palmierite-type Ba$_3$Nb$_2$O$_8$, $\mathrm{Bi_{Nb}}$ defect, 1 in every 4 substituted by optPBE-vdW → substitution energy 7.96 eV
A15 V$_3$Pt, $\mathrm{Fe_{Pt}}$ defect, 1 in every 8 substituted by PET-OMat-S (machine-learned potential) → substitution energy 0.92 eV
Ba$_2$TiRuO$_6$ (I4/mmm), $\mathrm{La_{Ba}}$ defect, 1 in every 6 substituted by BEEF-vdW (remark: doubtful: it includes the strain energy of another functional's geometry) → substitution energy -1.68 eV
BaAl$_2$S$_2$Se$_2$ (Cccm), $\mathrm{O_{S}}$ defect, 1 in every 8 substituted by SevenNet-0 (machine-learned potential) → substitution energy -1.89 eV
GdFeO3-type lanthanum titanium trioxide, $\mathrm{Se_{O}}$ defect (4-fold site), 1 in every 24 substituted by DFT-r2SCAN → substitution energy 5.50 eV
ZnSnAsSb (Cc), $\mathrm{Hg_{Zn}}$ defect, 1 in every 8 substituted by MACE-MPA-0+D3(BJ) (machine-learned potential) → substitution energy 0.69 eV
LaNiGa3 (I4mm), Ba substituting for La, 1 in 5 by DFT-PBEsol → substitution energy 1.40 eV
CdHg6Te7 (Cm), I substituting for Te (site 2 of 7), 1 in 21 by optB88-vdW (remark: doubtful: it includes the strain energy of another functional's geometry) → substitution energy -0.37 eV
Cu$_3$PSe$_4$ (copper selenophosphate) (Pmn2$_1$), $\mathrm{C_{P}}$ defect, 1 in every 4 substituted by DFT-HSE06 (remark: doubtful: it includes the strain energy of another functional's geometry) → substitution energy 3.23 eV
Cs$_2$TaBr$_2$I$_4$ (C2/m), $\mathrm{K_{Cs}}$ defect, 1 in every 8 substituted by SevenNet-0 (machine-learned potential) → substitution energy 0.39 eV
Ti2Ni (Fd-3m), In substituting for Ti (6-fold site), 1 in 16 by optB88-vdW (remark: doubtful: it includes the strain energy of another functional's geometry) → substitution energy 0.61 eV
LaPt4Al3 (R-3m), Sn substituting for Al (8-fold site), 1 in 21 by DFT-r2SCAN → substitution energy 2.46 eV
WRh$_3$ (P6$_3$/mmc), $\mathrm{Cu_{W}}$ defect, 1 in every 6 substituted by DFT-HSE06 → substitution energy 1.34 eV
Cs$_3$KS$_2$ (P$\bar{4}$m2), $\mathrm{O_{S}}$ defect, 1 in every 8 substituted by DFT-r2SCAN → substitution energy 0.66 eV
MnIr$_4$Ga$_3$ (I4/mmm), $\mathrm{Co_{Mn}}$ defect, 1 in every 4 substituted by DFT-PBEsol → substitution energy 0.86 eV
4H-NbSe2 (P-6m2), P substituting for Se (site 1 of 4), 1 in 24 by TM (remark: doubtful: it includes the strain energy of another functional's geometry) → substitution energy 1.47 eV
cubic magnesium peroxide, $\mathrm{Ru_{Mg}}$ defect, 1 in every 8 substituted by PET-OMat-S (machine-learned potential) → substitution energy 4.02 eV
Cd4Se3Te (R3m), P substituting for Se (site 3 of 3), 1 in 12 by MS-B86bl (remark: doubtful: it includes the strain energy of another functional's geometry) → substitution energy 2.02 eV
YPtSi (Pnma), $\mathrm{Lu_{Y}}$ defect, 1 in every 8 substituted by DFT-PBEsol → substitution energy 0.09 eV
Ti$_3$S$_4$Se$_2$ (P3m1), $\mathrm{P_{Se}}$ defect (site 2 of 2), 1 in every 8 substituted by SevenNet-0 (machine-learned potential) (remark: doubtful: it includes the strain energy of another functional's geometry) → substitution energy 1.28 eV
orthorhombic platinum silicide (Pnma), $\mathrm{Pd_{Si}}$ defect, 1 in every 16 substituted by DFT-HSE06 (remark: doubtful: it includes the strain energy of another functional's geometry) → substitution energy -0.13 eV
Ba$_2$Cu$_2$SSe$_2$ (C2/m), $\mathrm{Mg_{Cu}}$ defect, 1 in every 8 substituted by DFT-PBEsol → substitution energy -0.61 eV
Hf2VCN2 (P3m1), Ta substituting for Hf (next to 6 N), 1 in 8 by SevenNet-0 (machine-learned potential) → substitution energy 1.25 eV
Tl3BO3 (P63/m), Si substituting for B, 1 in 4 by DFT-r2SCAN → substitution energy 1.28 eV
GaBaP2O8 (C2/m, #12), Se_{P}, 1 out of 8 by r2SCAN+D4 (remark: doubtful: it includes the strain energy of another functional's geometry) → substitution energy 4.66 eV
PdAuO$_2$ (P6$_3$/mmc), $\mathrm{Ga_{Au}}$ defect, 1 in every 8 substituted by TM (remark: doubtful: it includes the strain energy of another functional's geometry) → substitution energy -1.13 eV
La$_3$RhPt$_2$In$_3$ (P31m), $\mathrm{Sn_{In}}$ defect, 1 in every 9 substituted by DFT-r2SCAN → substitution energy -0.32 eV
WAlO$_4$ (Cmmm), $\mathrm{In_{W}}$ defect, 1 in every 4 substituted by PET-OMAD-S (machine-learned potential) → substitution energy 2.29 eV
Hf$_2$TiGeO$_8$ (Cmmm), $\mathrm{Si_{Ge}}$ defect, 1 in every 4 substituted by DFT-r2SCAN (remark: doubtful: two programs disagree under PBEsol) → substitution energy -2.55 eV
Bi$_4$As$_2$S$_3$ (P$\bar{3}$m1), $\mathrm{Ge_{As}}$ defect, 1 in every 8 substituted by DFT (LDA) (remark: doubtful: it includes the strain energy of another functional's geometry) → substitution energy 1.05 eV
ZnAl$_2$Te$_4$ (zinc aluminum telluride) (I$\bar{4}$), $\mathrm{Pb_{Al}}$ defect (site 2 of 2), 1 in every 10 substituted by vdW-DF-cx (remark: doubtful: it includes the strain energy of another functional's geometry) → substitution energy 1.45 eV
Co$_2$TiO$_4$ (cobalt orthotitanate) (Imma), $\mathrm{Zr_{Ti}}$ defect, 1 in every 4 substituted by DFT-r2SCAN (remark: not the ground state) → substitution energy -0.45 eV